Within r²SCAN, La3Pd7Ge2 [I4/mmm] is found to have an atomic volume of 20.2 Å³/atom. Within r²SCAN, Y3Mg3RhCuAg [P-6, hexagonal] is found to have a formation energy of -0.40 eV per atom. Within r2SCAN+rVV10, Rb3MgGe2Br9 [P-3m1, trigonal] is found to have a mh* (ab plane) of 1.4 m_e and a c-axis hole effective mass of 0.47 m_e. Na14Mg2S9 [P-3, trigonal] was studied in r²SCAN, where its electron band mass equals 0.33 m_e. Pd5AuSb [P4/mmm, tetragonal] was studied in r²SCAN, where its plasma frequency equals 5.87 eV, its root-mean-square Fermi velocity equals 7.21 ×10⁵ m/s, its ρλ equals 11.0 ×10⁻¹⁶ Ω m², its ωp,min equals 5.60 eV, its largest intraband plasma frequency equals 6.38 eV and its best-axis ρλ equals 9.70 ×10⁻¹⁶ Ω m². Within r²SCAN, hexagonal elpasolite Cs2NaGaF6 is found to have an atomic volume of 16.9 Å³/atom. Within r²SCAN, La3Ag2Au [P4/mmm] is found to have a wavelength at the reflectance minimum of 630 nm and a reflectivity at the dip wavelength of 52 %. Within r2SCAN+rVV10, Cs4AuHF2 [P2/m] is found to have an energy offset between the first and second valence bands of 0.67 eV. Sr2AgAu4Al3 [P-4m2, tetragonal] was studied in r²SCAN, where its volume-normalized absorption cross section of a small nanosphere in water (400–700 nm) equals 29 μm²/μm³ and its volume-normalized absorption cross section of a small nanosphere in water (700–1350 nm) equals 3.7 μm²/μm³. Within r2SCAN+rVV10, Li3CeU3Se8 [R-3m, rhombohedral] is found to have a computed band gap Eg of the nonmetallic spin channel of 2.37 eV. Sc2Ru5ZnB2 [P4/mbm, tetragonal] was studied in r²SCAN, where its R at λ = 450 nm equals 45 %, its R at λ = 550 nm equals 42 %, its R at λ = 633 nm equals 54 % and its R at λ = 650 nm equals 56 %. CaSnSiO5 [C2/c] was studied in r2SCAN + spin-orbit coupling, where its spin-orbit-induced spin splitting in the valence band equals 0.00 meV, its valence-band spin-splitting strength αv equals 0.00 eV Å, its energy separation of the spin-split conduction bands equals 0.00 meV and its spin-splitting coefficient α for conduction electrons equals 0.00 eV Å.